{"compound": "Sn3BiTe4", "space_group": "No. 166", "system": "neutral Sn self-interstitial (Sn_i), 32-atom cell", "method": "DFT-PBEsol", "average DOS within approximately ±0.4 eV of the Fermi level [states/eV per atom]": 0.417}
{"compound": "ZrMo2N3", "space_group": "No. 193", "system": "B substitutional on N (B_N), 5.56% B", "method": "HISS", "remark": "doubtful: the cell isn't fully relaxed", "average DOS within approximately ±0.4 eV of the Fermi level [states/eV per atom]": 0.307}
{"compound": "Pt6CuSb", "space_group": "No. 123", "system": "Rh substitutional on Pt (Rh_Pt) (next to 4 Cu and 8 Pt), 1 in 24", "method": "DFT (r2SCAN)", "average DOS within approximately ±0.4 eV of the Fermi level [states/eV per atom]": 0.715}
{"compound": "Sc3RhNi2Sn3", "system": "(10-10) surface slab, about 13 Å thick (on the ordered crystal's own axes), with Hf for the outermost Sc", "method": "optB88-vdW", "average DOS within approximately ±0.2 eV of the Fermi level [states/eV per atom]": 0.646}
{"compound": "YRuSn2", "space_group": "No. 63", "method": "hybrid DFT (HSE06)", "average DOS within approximately ±0.2 eV of the Fermi level [states/eV per atom]": 0.307}
{"compound": "GaSe", "space_group": "P-6m2", "system": "Li substituting for Se (site 1 of 2), 1 in 16", "method": "DSH", "remark": "doubtful", "total magnetization of the cell [μB]": 0.500, "maximum site-projected spin moment [μB]": 0.047}
{"compound": "AgBrCl", "system": "neutral Cl vacancy (V_Cl) in a sheet, 36-atom cell", "method": "r2SCAN+SOC", "remark": "doubtful", "vacuum work function [eV]": 6.7}
{"compound": "RhTeBr", "space_group": "No. 156", "system": "Pd substitutional on Rh (Pd_Rh), 1 in 9", "method": "r2SCAN+rVV10", "ΔE_sub [eV]": 0.6}
{"compound": "Ag12Al5Ga", "space_group": "P-62m", "method": "HSE12s", "average DOS within approximately ±0.4 eV of the Fermi level [states/eV per atom]": 0.246}
{"compound": "Nb3Ga2C", "space_group": "No. 213", "method": "PET-MAD-S 1.6 (machine-learned potential)", "formation energy per atom [eV atom⁻¹]": -0.5}
{"compound": "V7Cr", "space_group": "No. 139", "method": "hybrid DFT (HSE06)", "average DOS within approximately ±0.4 eV of the Fermi level [states/eV per atom]": 1.159}
{"compound": "(11-20)-oriented NaLiZnTe2 surface", "space_group": "No. 156", "system": "13.3 Å film", "method": "r2SCAN+SOC", "ionization potential [eV]": 4.9}
{"compound": "BaIrAl4", "space_group": "No. 51", "method": "DFT-PBEsol", "average DOS within approximately ±0.4 eV of the Fermi level [states/eV per atom]": 0.349, "G_H [GPa]": 41.53, "Young's modulus (Voigt–Reuss–Hill average) [GPa]": 102.0, "highest zone-center phonon frequency of the computed cell [cm-1]": 478.1, "isotropic Poisson ratio (VRH)": 0.228, "isotropic aggregate V_P [km/s]": 4.503}
{"compound": "(010)-oriented Pt3Cu2In surface", "space_group": "No. 65", "system": "18.1 Å film", "method": "rev-vdW-DF2", "average DOS within approximately ±0.2 eV of the Fermi level [states/eV per atom]": 0.388}
{"compound": "(110)-oriented Hf2CN surface", "space_group": "No. 129", "system": "11.4 Å film", "method": "mBEEF", "average DOS within approximately ±0.2 eV of the Fermi level [states/eV per atom]": 0.184}
{"compound": "Ag2AsSe3", "space_group": "Imm2", "system": "(010) surface, 6.0 Å film", "method": "r2SCAN+D4", "E_surf [J/m2]": 0.3}
{"compound": "Ba2GeAs2", "space_group": "No. 14", "method": "B3PW91", "theoretical largest gap near E_F [eV]": 1.371, "theoretical energy of the lowest unoccupied state relative to the highest occupied state [eV]": 1.371}
{"compound": "(010)-oriented Mn2PAs surface", "space_group": "No. 31", "system": "10.6 Å film", "method": "DFT-PBEsol", "vacuum work function [eV]": 4.7}
{"compound": "(110)-oriented TiNb surface", "space_group": "No. 139", "system": "4.9 Å film", "method": "DFT (r2SCAN)", "vacuum work function [eV]": 3.4}
{"compound": "BaBi2F12", "space_group": "No. 2", "system": "isolated sheet, 1 layer", "method": "rVV10", "cleavage energy E_cl [J/m2]": 0.3}
{"compound": "Fe3Ni5", "space_group": "Cmmm", "method": "MEAM (force field)", "θ_D from the mean sound velocity [K]": 460.1}
{"compound": "La3GdCd12", "space_group": "P-6m2", "method": "MACE-MPA-0 (machine-learned potential)", "volume [Å³/atom]": 26}
{"compound": "Ba3V4O13", "space_group": "No. 15", "system": "Br substitutional on O (Br_O) (site 1 of 7), 1 in 26", "method": "MS-B86bl", "remark": "doubtful: it includes the strain energy of another functional's geometry", "ΔE_sub [eV]": 3.8}
{"compound": "I", "space_group": "No. 13", "system": "neutral Cu in an interstitial position (Cu_i), 32-atom cell, from the pure elements", "method": "HSE06+D3(BJ)", "remark": "doubtful: it includes the strain energy of another functional's geometry", "E_form [eV]": 0.9}
{"compound": "(11-20)-oriented MgCN2 surface", "space_group": "No. 166", "system": "8.2 Å film", "method": "SCAN", "remark": "doubtful: it includes the strain energy of another functional's geometry", "E_surf [J/m2]": 0.8}
{"compound": "TiMo7", "space_group": "No. 166", "system": "neutral Ti on the Mo site (Ti_Mo) (site 2 of 3), 32-atom cell", "method": "hybrid DFT (HSE06)", "average DOS within approximately ±0.4 eV of the Fermi level [states/eV per atom]": 0.456}
{"compound": "KNaLi2Ti2Cr2Se8", "space_group": "No. 12", "method": "DFT (r2SCAN)", "total magnetic moment per atom [μB per atom]": 0.5}
{"compound": "Ti5WCo4", "space_group": "No. 123", "method": "r2SCAN+rVV10", "average DOS within approximately ±0.2 eV of the Fermi level [states/eV per atom]": 0.965}
{"compound": "Ti2MoNi", "space_group": "P4/mmm", "system": "(110) surface, 8.7 Å film", "method": "hybrid DFT (HSE06)", "average DOS within approximately ±0.2 eV of the Fermi level [states/eV per atom]": 0.584}
{"compound": "LaCu3S3", "space_group": "No. 148", "system": "Se substitutional on S (Se_S), 1 in 12", "method": "DFT (r2SCAN)", "ΔE_sub [eV]": 0.4}
{"compound": "Y2RuAgC", "space_group": "P4/mmm", "system": "Ta substituting for Y, 1 in 12", "method": "optB88-vdW", "average DOS within approximately ±0.4 eV of the Fermi level [states/eV per atom]": 0.455}
{"compound": "(10-10)-oriented Ti4Nb3Pt2 surface", "space_group": "No. 164", "system": "7.7 Å film", "method": "r2SCAN+SOC", "vacuum work function [eV]": 3.9}